DFT results

TaMoSi2C4 (space group P3m1), P3m1 order with 40% unlike pairs; OFR2 (remark: doubtful: it includes the strain energy of another functional's geometry); relative energy taking the P3m1 atomic ordering with 20% unlike-species pairs as zero 100.9 meV per atom
Hf2ZrSiC4 (space group P3m1), P3m1 order with 30% unlike pairs; r2SCAN; relative energy taking the P3m1 atomic ordering with 20% unlike-species pairs as zero 1.096 meV per atom